Calculated properties

Rb2(C6HO4Cl2)2(C6H2O4Cl2)·6H2O (space group P-1); r²SCAN+rVV10; ∂Eg/∂p: 49.3 meV/GPa; theoretical ∂Eg/∂(ln V): -1.03 eV; theoretical slope of the minimum direct gap vs. ln(V/V0): -1.03 eV; hydrostatic bulk modulus: 20.9 GPa
C10H6O4N4 (space group Fmmm); r²SCAN+rVV10; ∂Eg/∂p: -127 meV/GPa; theoretical ∂Eg/∂(ln V): 2.41 eV; theoretical slope of the minimum direct gap vs. ln(V/V0): 2.05 eV; hydrostatic bulk modulus: 19.0 GPa
monoclinic lanthanum scandium sulfide LaSc3S6 (space group P21/m); DFT-r2SCAN; ∂Eg/∂p: -30.5 meV/GPa; theoretical ∂Eg/∂(ln V): 2.50 eV; theoretical slope of the minimum direct gap vs. ln(V/V0): 2.50 eV; hydrostatic bulk modulus: 81.7 GPa
SrI2-type calcium chloride; DFT-r2SCAN; ∂Eg/∂p: 9.7 meV/GPa; theoretical ∂Eg/∂(ln V): -0.35 eV; theoretical slope of the minimum direct gap vs. ln(V/V0): 0.19 eV; hydrostatic bulk modulus: 35.9 GPa